Q: What does transition-state theory on optB88-vdW//r²SCAN+rVV10 give for the reaction Ru(cymene)(chd) → Ru(cymene)* + chd* (Ru(cymene)(chd) = (1,3-cyclohexadiene)(p-cymene)ruthenium) at a full inhibitor layer of aniline (bound by aniline → C6H6N* + ½ H2; 4.5 per nm²) on bare TiN(100) (1.78 nm² cell, gas at 10 Pa) (remark: not checked against measurements; a surface atom is drawn up, over an unknown barrier; from a constrained structure, not a true saddle; the final products' energy is unknown; with estimated vibrations)?
A: The lg(r$_{net}$ / s⁻¹) per site, competing pathways excluded, T = 150 °C is -64.9, the lg(r$_{net}$ / s⁻¹) per site, competing pathways excluded, T = 250 °C is -53.0 and the lg(r$_{net}$ / s⁻¹) per site, competing pathways excluded, T = 350 °C is -44.8.

Q: What does transition-state theory on HSE06-D3(BJ)//r²SCAN+rVV10 give for the reaction [C2H5O]* + Hf(MeCp)2Me(OMe) → Me* + [C2H5O]Hf(MeCp)2(OMe) (Hf(MeCp)2Me(OMe) = methoxo(methyl)bis(methylcyclopentadienyl)hafnium) at a full inhibitor layer of ethanol (bound by EtOH + OH* → C2H5O* + H2O; 5.9 per nm²) on amorphous HfO$_{2}$ film surface with an areal OH density of 6.7/nm² (1.19 nm² periodic slab, gas held at 10 Pa) (remark: not checked against measurements; a higher saddle may lie on the way; one patch of a glass that a learned potential made; with estimated vibrations)?
A: The lg(r$_{net}$ / s⁻¹) per site, competing pathways excluded, T = 150 °C is -38.1, the lg(r$_{net}$ / s⁻¹) per site, competing pathways excluded, T = 250 °C is -31.6 and the lg(r$_{net}$ / s⁻¹) per site, competing pathways excluded, T = 350 °C is -27.2.

Q: What does transition-state theory on optB88-vdW//r²SCAN+rVV10 give for the reaction Ru(tmm)(CO)3 → Ru(tmm)(CO)2* + CO* (Ru(tmm)(CO)3 = tricarbonyl(trimethylenemethane)ruthenium) at a full inhibitor layer of (dimethylamino)trimethylsilane (bound by SiMe3(NMe2) → SiC5H14N* + ½ H2; 2.0 per nm²) on Cu(100) (clean surface) (1.01 nm² periodic slab, gas held at 10 Pa) (remark: not checked against measurements; the product can fall back, so it assumes a further step that takes 1 s; with estimated vibrations)?
A: The lg(r$_{net}$ / s⁻¹) per site, competing pathways excluded, T = 150 °C is -19.8, the lg(r$_{net}$ / s⁻¹) per site, competing pathways excluded, T = 250 °C is -18.5 and the lg(r$_{net}$ / s⁻¹) per site, competing pathways excluded, T = 350 °C is -17.6.

Q: What does transition-state theory on optB88-vdW//r²SCAN+rVV10 give for the reaction Mo(CO)6 → Mo(CO)6* (between the inhibitors) at a full inhibitor layer of iodoethane (bound by EtI → C2H5* + I*; 2.6 per nm²), less one molecule per cell, on Mo(110) (clean surface) (1.54 nm² periodic slab, gas held at 10 Pa) (remark: not checked against measurements; from a constrained structure, not a true saddle; the inhibitors move aside, over an unknown barrier; the top is only an upper limit; the top may be a constrained point on the way into the layer; with estimated vibrations)?
A: The lg(r$_{net}$ / s⁻¹) per site, competing pathways excluded, T = 150 °C is 4.2, the lg(r$_{net}$ / s⁻¹) per site, competing pathways excluded, T = 250 °C is 4.2 and the lg(r$_{net}$ / s⁻¹) per site, competing pathways excluded, T = 350 °C is 4.1.

Task: estimate the transition-state theory on r²SCAN+rVV10 result for the reaction [C5H7O2]* + Mo(C6H6)2 → [C5H7O2]Mo(C6H6)* + C6H6 at a full inhibitor layer of acetylacetone (enol) (bound by Hacac → C5H7O2* + ½ H2; 2.7 per nm²) on W(110) (clean surface) (1.48 nm² periodic slab, gas held at 10 Pa) (remark: not checked against measurements; a spectator ligand has slipped on or left its metal; a structure isn't fully relaxed; from a constrained structure, not a true saddle; with estimated vibrations).
Answer: lg(r$_{net}$ / s⁻¹) per site, competing pathways excluded, T = 150 °C -16.9, lg(r$_{net}$ / s⁻¹) per site, competing pathways excluded, T = 250 °C -13.8 and lg(r$_{net}$ / s⁻¹) per site, competing pathways excluded, T = 350 °C -11.6

Task: estimate the transition-state theory on optB88-vdW//r²SCAN+rVV10 result for the reaction CoCp2 → C10H9Co* + H* (by C-H scission; CoCp2 = bis(cyclopentadienyl)cobalt) at a full inhibitor layer of aniline (bound by aniline → C6H6N* + ½ H2; 1.9 per nm²), less one molecule per cell, on bare Ru(0001) (1.57 nm² cell, gas at 10 Pa) (remark: not checked against measurements; assumes that the H is carried off; with estimated vibrations).
Answer: lg(r$_{net}$ / s⁻¹) per site, competing pathways excluded, T = 150 °C 4.3, lg(r$_{net}$ / s⁻¹) per site, competing pathways excluded, T = 250 °C 4.2 and lg(r$_{net}$ / s⁻¹) per site, competing pathways excluded, T = 350 °C 4.2

Q: What does transition-state theory on optB88-vdW//r²SCAN+rVV10 give for the reaction C3H9Si* + HNMe2 → C5H15NSi + H* (HNMe2 = dimethylamine) at a full inhibitor layer of (dimethylamino)trimethylsilane (bound by SiMe3(NMe2) + H* → SiC3H9* + C2H7N; 0.7 per nm²) on methylated amorphous SiO2 (a model of SiOCH), with 2.8 Si-CH3 and 1.4 OH per nm² (1.45 nm² cell, gas at 10 Pa) (remark: r2SCAN+rVV10 missed its lab check on layers' densities and losses; a higher saddle may lie on the way; one patch of a glass that a learned potential made; the slab may have a lower form)?
A: The lg(r$_{net}$ / s⁻¹) per site, competing pathways excluded, T = 150 °C is -9.2, the lg(r$_{net}$ / s⁻¹) per site, competing pathways excluded, T = 250 °C is -7.6, the lg(r$_{net}$ / s⁻¹) per site, competing pathways excluded, T = 350 °C is -6.5 and the lg(r$_{net}$ / s⁻¹) per site, competing pathways excluded, T = 450 °C is -5.7.

Task: estimate the transition-state theory on HSE06-D3(BJ)//r²SCAN+rVV10 result for the reaction Ru(acac)3 → Ru(acac)2* + acac* (Ru(acac)3 = tris(acetylacetonato)ruthenium) on monoclinic ZrO$_{2}$(-111), hydroxylated (4.5 bridging OH per nm²) (1.33 nm² periodic slab, gas held at 10 Pa) (remark: r2SCAN+rVV10 missed its lab check on sticking probabilities; a lower, reacted state exists; the product can fall back, so it assumes a further step that takes 1 s; with estimated vibrations).
Answer: lg(r$_{net}$ / s⁻¹) per site, competing pathways excluded, T = 150 °C 0.2, lg(r$_{net}$ / s⁻¹) per site, competing pathways excluded, T = 250 °C 0.7, lg(r$_{net}$ / s⁻¹) per site, competing pathways excluded, T = 350 °C -0.8 and lg(r$_{net}$ / s⁻¹) per site, competing pathways excluded, T = 450 °C -3.0

Q: What does transition-state theory on ωB97M-V//r²SCAN+rVV10 give for the reaction [C6H6N]* + HfCl4 → Cl* + [C6H6N]HfCl3 at a full inhibitor layer of aniline (bound by aniline → C6H6N* + H*; 2.7 per nm²) on bare amorphous Al2O3 (1.11 nm² cell, gas at 10 Pa) (remark: not checked against measurements; from a constrained structure, not a true saddle; one patch of a glass that a learned potential made; the products lie above the transition state; with estimated vibrations)?
A: The lg(r$_{net}$ / s⁻¹) per site, competing pathways excluded, T = 150 °C is -1.4, the lg(r$_{net}$ / s⁻¹) per site, competing pathways excluded, T = 250 °C is 1.9 and the lg(r$_{net}$ / s⁻¹) per site, competing pathways excluded, T = 350 °C is 2.5.

Q: What does transition-state theory on ωB97M-V//r²SCAN+rVV10 give for the reaction Ru(EtCp)* + H2 → RuH* + EtCpH on β-Si3N4(0001) with 6.0 OH and 6.0 NH per nm², carrying the product of O-H* + Ru(EtCp)(dmpd) → O-Ru(EtCp)* + Hdmpd (1.50 nm² periodic slab, gas held at 10 Pa) (remark: not checked against measurements; a lower path may exist; a structure isn't fully relaxed; includes a rearrangement of the surface; the product can fall back, so it assumes a further step that takes 1 s; the reference surface relaxed to a lower form; the slab has a lower form; with estimated vibrations)?
A: The lg(r$_{net}$ / s⁻¹) per site, competing pathways excluded, T = 150 °C is -16.2, the lg(r$_{net}$ / s⁻¹) per site, competing pathways excluded, T = 250 °C is -15.4, the lg(r$_{net}$ / s⁻¹) per site, competing pathways excluded, T = 350 °C is -14.8 and the lg(r$_{net}$ / s⁻¹) per site, competing pathways excluded, T = 450 °C is -14.3.

Task: estimate the transition-state theory on HSE06-D3(BJ)//r²SCAN+rVV10 result for the reaction Hf(NMe2)4 → Hf(NMe2)3* + NMe2* (Hf(NMe2)4 = tetrakis(dimethylamido)hafnium) at a full inhibitor layer of 3-hexyne (bound by hexyne + H* → C6H11*; 2.7 per nm²), less one molecule per cell, on amorphous MoO$_{3}$ with 4.1 OH/nm² (model of the native oxide on Mo) (1.46 nm² periodic slab, gas held at 10 Pa) (remark: not checked against measurements; a surface atom is drawn up, over an unknown barrier; from a constrained structure, not a true saddle; one patch of a glass that a learned potential made; the product can fall back, so it assumes a further step that takes 1 s; with estimated vibrations).
Answer: lg(r$_{net}$ / s⁻¹) per site, competing pathways excluded, T = 150 °C -0.2, lg(r$_{net}$ / s⁻¹) per site, competing pathways excluded, T = 250 °C -3.2 and lg(r$_{net}$ / s⁻¹) per site, competing pathways excluded, T = 350 °C -5.2

Q: What does transition-state theory on r²SCAN+rVV10 give for the reaction Ru(C6H6)(chd) → C12H13Ru* + H* (by C-H scission, on the surface's metal atoms; Ru(C6H6)(chd) = (benzene)(1,3-cyclohexadiene)ruthenium) on uncovered cubic TaN(100) in a distorted form (1.54 nm² periodic slab, gas held at 10 Pa) (remark: this method missed its lab check on sticking probabilities; a higher saddle may lie on the way; a lower path may exist; a structure isn't fully relaxed; assumes that the H is carried off; crowded by its periodic images; the adsorbed molecule has a nearly broken bond; the ideal slab's distortion is peculiar to this cell)?
A: The lg(r$_{net}$ / s⁻¹) per site, competing pathways excluded, T = 150 °C is -6.2, the lg(r$_{net}$ / s⁻¹) per site, competing pathways excluded, T = 250 °C is -2.1, the lg(r$_{net}$ / s⁻¹) per site, competing pathways excluded, T = 350 °C is 0.6 and the lg(r$_{net}$ / s⁻¹) per site, competing pathways excluded, T = 450 °C is 2.6.